{"compound": "single Fe adatom on 4H-SiC(0001), with one H on each top Si atom", "system": "reacted surface configurations included", "method": "PBEsol", "remark": "the same calculation in r2SCAN+rVV10 missed its lab check; it reacts with the surface, and a lower structure may well be missing", "binding energy against the free atom (positive if bound) [eV]": 2.99}